formula & space group & case & method & remark & result & measured \\
\hline
W2V2CN3 & Pmm2, #25 & - & DFT (r2SCAN) & - & e-ph coupling constant 0.540; electronic mean free path ℓ at 300 K 6.753 nm & - \\
Sc2Ca3O6 & I4/mmm, #139 & on the lattice of Ca3Al2O6 & DFT (PBEsol) & - & computed E_gap 2.97 eV & - \\
PtRh2Nb & P4/mmm, #123 & - & DFT (PBEsol) & - & elastic tensor component C13 208.5 GPa; elastic tensor component C33 438.8 GPa; elastic tensor component C44 184.8 GPa; unscreened plasma energy averaged over polarisation directions 4.857 eV; free-carrier plasma energy in the ab plane 4.966 eV; bare c-axis plasma frequency ωp,c 4.632 eV & - \\
Hf2PbSrO6 & Imm2, #44 & - & DFT (r2SCAN) & - & unit-cell edge length a 5.807 angstrom; b 8.144 angstrom; length of lattice vector c 5.838 angstrom; mass density 8.995 g/cm3; mean nearest-neighbour (NN) spacing 2.172 angstrom; shortest Pb–neighbor distance in the first coordination shell 2.596 angstrom & - \\
SnZnNa2Se3S & Cm, #8 & - & PET-OMat-S (machine-learned potential) & - & transverse wave speed cT in a polycrystalline solid 1.395 km/s; ΘD (elastic) 153.7 K & - \\
Pt6CaB2 & P6/mmm, #191 & - & DFT (PBEsol) & - & intrinsic resistivity at 300 K 7.6 micro-ohm cm & - \\
Pd2In3 & P-3m1 & -2.4% uniaxial strain along [0001] & TM & - & volume per atom 19.5 Å3/atom & - \\
PtFrH & Cmcm, #63 & - & hybrid DFT (HSE06) & - & CBM effective mass 0.45 m_e & - \\
Ga3NiSc3Ge2 & P-62m, #189 & - & LAK & doubtful: the cell isn't fully relaxed & E_f -0.64 eV/atom & - \\
TiZrHfS6 & P3m1, #156 & - & HSE06+D3(BJ) & - & volume per atom 20.2 Å3/atom & - \\
AlGa6AsSb6 & Imm2, #44 & -1% uniaxial strain along [100] & hybrid DFT (HSE06) & - & computed E_gap 0.86 eV & - \\
CuBa4LiC2O10 & I-42m, #121 & +1.5% uniaxial strain along [100], other dimensions held & DFT (PBEsol) & - & strain energy per atom 1.361 meV atom⁻¹; uniaxial normal stress (compression negative) 2.080 GPa & - \\
B2NP & P3m1, #156 & - & PBEsol on HSE06 bands + spin-orbit coupling & doubtful & spherically averaged electron mobility μn (300 K) 443.3 cm²/(V s); μn (⊥ c, T = 300 K) 336.5 cm²/(V s); mean μe in the strained plane at 300 K 496.7 cm²/(V s); electron mobility μe normal to the strain plane at 300 K 336.5 cm²/(V s); hole mobility μh at 300 K (averaged over directions) 435.5 cm²/(V s); hole drift mobility μp (⊥ c, T = 300 K) 504.8 cm²/(V s) & - \\
Ca3Ga6BiSb2 & C2/m & - & HISS & - & volume per atom 24.0 Å3/atom & - \\
Ga3Hg3TeSe2I3 & P31m, #157 & - & PET-MAD-S 1.6+D3(BJ) (machine-learned potential) & - & shear modulus (VRH average) 14.49 GPa; modulus of elasticity (Hill average) 36.50 GPa; highest Gamma-point phonon wavenumber of the calculated cell 254.3 1/cm; mixing energy relative to HgGaTeI and HgGaSeI in the P3m1 structure -0.059 meV atom⁻¹; Poisson's ratio from the Hill-averaged bulk and shear moduli 0.260 & - \\
Si3GeSn2 & I-4m2, #119 & - & B3LYP & - & computed E_gap 1.26 eV & - \\
SnMo2C & P-6m2, #187 & - & DFT (r2SCAN) & - & volume per atom 14.5 Å3/atom & - \\
GaAl2Sb3 & P3m1 & at 4 GPa & DFT (r2SCAN) & - & volume per atom 27.5 Å3/atom & - \\
β-La & - & - & PET-OMAD-S (machine-learned potential) & - & shear modulus (VRH average) 1.61 GPa; modulus of elasticity (Hill average) 4.74 GPa; elastic tensor component C11 30.50 GPa; elastic tensor component C12 26.46 GPa; elastic tensor component C44 1.39 GPa; Poisson's ratio from the Hill-averaged bulk and shear moduli 0.472 & C11 = 34.5 GPa (fcc, single crystal, 298 K, metastable fcc phase), C12 = 20.4 GPa (fcc, single crystal, 298 K, metastable fcc phase), C44 = 18 GPa (fcc, single crystal, 298 K, metastable fcc phase), Poisson's ratio = 0.28 (fcc, polycrystal, derived from measured elastic moduli); La (P63/mmc): Young's modulus = 36.6 GPa (298 K); La (dhcp, P63/mmc): shear modulus = 14.9 GPa \\
MnBaP & P4/nmm, #129 & - & HSEsol & doubtful: it relaxed to a cell whose proportions differ from the given one's by over 8% & density of states within about 0.2 eV of the Fermi energy 0.171 states/eV per atom; spin polarisation in the vicinity of the Fermi level -74.51 %; highest spin magnetic moment among all atomic sites 4.263 Bohr magnetons & - \\
Ga6N2SbAs3 & P1, #1 & - & DFT (PBEsol) & - & mass density 5.769 g/cm3; mean nearest-neighbour (NN) spacing 2.146 angstrom; unit-cell edge length a 6.501 angstrom; b 6.505 angstrom; length of lattice vector c 6.568 angstrom; average nearest-neighbor distance around As (CN = 4) 2.446 angstrom & - \\
AlNiRuTi & P4mm, #99 & - & PET-OMAD-S (machine-learned potential) & - & elastic tensor component C44 80.36 GPa; Poisson's ratio from the Hill-averaged bulk and shear moduli 0.284; speed of sound (longitudinal, polycrystalline) 6.398 km/s; transverse wave speed cT in a polycrystalline solid 3.516 km/s; ΘD (elastic) 494.9 K & - \\
RbAsS2 & Cc, #9 & - & rev-vdW-DF2 & doubtful: it includes the strain energy of another functional's geometry & E_f -0.71 eV/atom & - \\
CoAsS4 & C2/m & - & PBEsol+DMFT & - & largest long-lived d-shell local moment in the paramagnetic state 0.000 Bohr magnetons; maximum equal-time d-shell moment 1.315 Bohr magnetons & - \\
Ga2TeSe & P4mm, #99 & - & MACE-MPA-0 (machine-learned potential) & - & E_f -0.33 eV/atom & - \\
AuV4C2S & P-6m2, #187 & - & hybrid DFT (HSE06) & doubtful: it includes the strain energy of another functional's geometry & E_f -0.66 eV/atom & - \\
Sc2GeTe & R-3m, #166 & - & PET-MAD-S 1.6 (machine-learned potential) & - & E_f -1.20 eV/atom & - \\
VH4O2BrCl & Cm, #8 & - & DFT (PBEsol) & not the ground state & directionally averaged hole effective mass (harmonic mean) 3.365 m_e; highest Gamma-point phonon wavenumber of the calculated cell 3439 1/cm; highest spin magnetic moment among all atomic sites 2.308 Bohr magnetons & - \\
Ag3K2RbSb2 & R-3m, #166 & - & DD-RSH-CAM & - & computed min. direct gap 2.008 eV & - \\
Zn2Si & R-3m & - & DFT (r2SCAN) & - & ρ0λ along c 17.66 10⁻¹⁶ Ω m² & - \\
C49 HfGe2 & - & +1.5% biaxial strain in the (001) plane, other dimensions held & DFT (r2SCAN) & without LO-TO splitting & highest phonon wavenumber at q = 0 (without LO–TO splitting) 227 1/cm & - \\
InSbO3 & R3m, #160 & - & MACE-MPA-0 (machine-learned potential) & - & elastic tensor component C44 8.71 GPa; Poisson's ratio from the Hill-averaged bulk and shear moduli 0.389; speed of sound (longitudinal, polycrystalline) 3.834 km/s; transverse wave speed cT in a polycrystalline solid 1.635 km/s; ΘD (elastic) 215.9 K & - \\